Computed values

Cl loss from SiH3Cl* to give SiH3* and Cl* on the Si-terminated (110) facet of Mo3Si already carrying 5.9 I adatoms per nm² (supercell area of 1.35 nm²) was studied in rev-vdW-DF2, where its Si-Cl distance in the transition state (breaking bond) equals 2.95 Å, its magnitude of the transition state's imaginary frequency (rigid slab) equals 116 cm-1, its net Bader charge on the adsorbate in the transition state equals -0.60 e and its zero-point correction to the forward barrier equals -0.03 eV.

the reaction SiH3Cl* → SiH3* + Cl* on Si-terminated NiSi2(111) precovered with 7.8 CO per nm² (1.15 nm² cell) was studied in rev-vdW-DF2 (remark: the layer has a lower arrangement that the search missed; the surface itself rearranges; counts from the reactant's rearranged layer; the top may be too high, as its layer is in a higher form than the reactant's; the layer is metastable), where its Si-Cl distance in the transition state (breaking bond) equals 2.31 Å, its magnitude of the transition state's imaginary frequency (rigid slab) equals 237 cm-1, its net Bader charge on the adsorbate in the transition state equals -0.13 e and its zero-point correction to the forward barrier equals -0.03 eV.

the formation of SiH2Cl* and Cl* from SiH2Cl2* on the Ni/Si-terminated NiSi(111) slab with PF3 preadsorbed at a surface density of 2.6 nm⁻² (supercell area of 1.16 nm²) was studied in rev-vdW-DF2 (remark: the saddle is mainly another motion than the bond's breaking), where its Si-Cl distance in the transition state (breaking bond) equals 2.07 Å, its magnitude of the transition state's imaginary frequency (rigid slab) equals 127 cm-1, its net Bader charge on the adsorbate in the transition state equals -0.05 e and its zero-point correction to the forward barrier equals -0.03 eV.